According to HSE06 ΔSCF on r2SCAN+rVV10 geometries, a surface Hf atom (bonded to 6 O, and to Cl of the adsorbate; 1.6 Å below the adsorbate-free surface's top heavy atom; one of 2 alike) beside intact adsorbed SOCl2 on hydroxylated monoclinic HfO2(-111), with 2.3 terminal OH and 2.3 bridging OH per nm² (coverage 0.76 per nm²) (remark: its lab check passed, but had no case like this; partly dissociated, with a bond stretched by over 18%; at best metastable, as a reacted form is lower; less sure for a transition metal in a compound) has a Hf 4f7/2 BE shift from the substrate signal of 0.20 eV.